Computed values

When the transition state for diffusion of P into the Pt(111) surface (2.1 P atoms/nm², between its most stable site on the surface and that up to 2.15 Å deep) is calculated with rev-vdW-DF2 (remark: the highest saddle may be that of a move along the surface), the vertical position of P above the clean surface's outermost atoms is 0.68 Å, the shortest P–Pt distance is 2.13 Å and the net charge on phosphorus (Bader partitioning) is 0.65 e. We ran rev-vdW-DF2 on P absorbed interstitially just under the (10-10) surface of Ru (P areal density 1.4 nm⁻², energetically preferred site between 2.15 and 4.3 Å deep) (remark: metastable, as a structure with a displaced host atom lies over 1 eV lower) and found that its vertical position of P above the clean surface's outermost atoms is -3.49 Å, its shortest P–Ru distance is 2.10 Å and its net charge on phosphorus (Bader partitioning) is 0.23 e.